First-principles data

Task: estimate the LDA result for a substitutional I impurity at the Br site in Cs2CuBrCl6 (space group I4/mmm) (substitution level 1/4) (remark: doubtful: it includes the strain energy of another functional's geometry).
Answer: substitution energy -0.08 eV

Task: estimate the HSE06 result for the Mn4RhCo3 (1 0 0) surface (space group I4/mmm) (d_slab = 10.1 Å).
Answer: calculated band gap 0.00 eV